Simulation summary

(110)-oriented tetragonal PbSn4Te5 surface [I4/mmm], d_slab = 9.7 Å
functional: SCAN
remark: doubtful: it includes the strain energy of another functional's geometry
surface energy σ: 0.21 J m⁻²

(010)-oriented monoclinic ScInN2 surface [C2/m], d_slab = 4.9 Å
functional: GGA-PBE
surface energy σ: 2.14 J m⁻²

(110)-oriented Heusler MnNi2Sb surface [Fm-3m], d_slab = 6.3 Å
functional: GGA-PBEsol
surface energy σ: 1.27 J m⁻²

(100)-oriented tetragonal CsAgF3 surface [I4/mcm], d_slab = 12.6 Å
functional: PET-MAD-S 1.6 (machine-learned potential)
remark: doubtful
surface energy σ: 0.39 J m⁻²

(10-10)-oriented hexagonal InP surface [P63/mmc], d_slab = 10.1 Å
functional: LDA
remark: doubtful: it includes the strain energy of another functional's geometry
surface energy σ: 0.80 J m⁻²
observed: InP (F-43m): surface energy = 0.86 J/m² ((110) face, fracture surface energy)

(010)-oriented monoclinic Sb2SSeTe surface [P21/m], d_slab = 8.1 Å
functional: GGA-PBE
surface energy σ: 0.24 J m⁻²

HfTiN2 [P-3m1], (10-10) surface, 10.7 Å film
functional: WC
remark: doubtful: it includes the strain energy of another functional's geometry
surface energy σ: 1.89 J m⁻²

(11-20)-oriented hexagonal WSiC2 surface [P63mc], d_slab = 7.8 Å
functional: MACE-MPA-0 (machine-learned potential)
surface energy σ: 2.19 J m⁻²

(100)-oriented tetragonal BaCdPF surface [P4/nmm], d_slab = 8.7 Å
functional: PBE+D3(BJ)
remark: doubtful: it includes the strain energy of another functional's geometry
surface energy σ: 0.85 J m⁻²

(010)-oriented orthorhombic PtPd5Si3 surface [Amm2], d_slab = 5.6 Å
functional: r²SCAN
surface energy σ: 1.59 J m⁻²

(100)-oriented monoclinic NbMo surface [P2/m], d_slab = 3.7 Å
functional: GGA-PBEsol
surface energy σ: 3.04 J m⁻²

quartz (SiO2) [P3221], (0001) surface plane, d_slab = 5.5 Å
functional: LDA
remark: doubtful: it includes the strain energy of another functional's geometry
surface energy σ: 2.54 J m⁻²
observed: SiO2 (quartz, P3121): mean surface energy = 0.78 J/m² (powder)

(0001)-oriented 2H-Ag surface, d_slab = 7.3 Å
functional: SCC-DFTB (tight binding)
surface energy σ: 1.12 J m⁻²
observed: Ag (Fm-3m): mean surface energy = 1.13 J/m² (solid-vapor)

WMo [Imma], (010) surface, 8.9 Å film
functional: GGA-PBEsol
surface energy σ: 3.37 J m⁻²

(100)-oriented orthorhombic TiSiO4 surface [Cmmm], d_slab = 15.6 Å
functional: SevenNet-0 (machine-learned potential)
surface energy σ: 0.65 J m⁻²

Pt2Mo-type VNi2 [Immm], (001) surface, 3.7 Å film
functional: MEAM (force field)
surface energy σ: 2.44 J m⁻²